According to transition-state theory on optB88-vdW//r²SCAN+rVV10, the reaction Si(OH)(OtBu)3 → Si(OtBu)3* + OH* (Si(OH)(OtBu)3 = tris(tert-butoxy)(hydroxy)silane) at a full inhibitor layer of (dimethylamino)trimethylsilane (bound by SiMe3(NMe2) → SiC5H14N* + ½ H2; 2.0 per nm²) on bare Mo(110) (1.54 nm² cell, gas at 10 Pa) (remark: not checked against measurements; a product has no bond to the surface, and might desorb; from a constrained structure, not a true saddle; other bonds change too; the inhibitors move aside, over an unknown barrier; with estimated vibrations) has a common logarithm of the rate coefficient for the reverse process (per second) at 250 °C of -10.0. According to transition-state theory on r²SCAN+rVV10, the reaction O-H* + MoO2Cl2 → O-MoO2Cl* + HCl at a full inhibitor layer of 3-hexyne (bound by hexyne + H* → C6H11*; 2.5 per nm²), less one molecule per cell, on OH-terminated amorphous HfO2 (6.7 OH nm⁻²) (supercell area 1.19 nm², p_gas = 10 Pa) (remark: not checked against measurements; from a constrained structure, not a true saddle; one patch of a glass that a learned potential made; with estimated vibrations) has a common logarithm of the rate coefficient for the reverse process (per second) at 400 °C of 11.9 and a log10 of the reaction probability per surface collision at 400 °C of 0.0. According to transition-state theory on optB88-vdW//r²SCAN+rVV10, the reaction [C6H5N]H* + AlH3(NMe3) → [C6H5N]AlH2(NMe3)* + H2 (AlH3(NMe3) = trihydrido(trimethylamine)aluminium) at a full inhibitor layer of aniline (bound by aniline → C6H6N* + ½ H2; 4.5 per nm²) on bare TiN(100) (1.78 nm² cell, gas at 10 Pa) (remark: not checked against measurements; with estimated vibrations) has a common logarithm of the rate coefficient for the reverse process (per second) at 250 °C of 4.2 and a log10 of the reaction probability per surface collision at 250 °C of -22.1.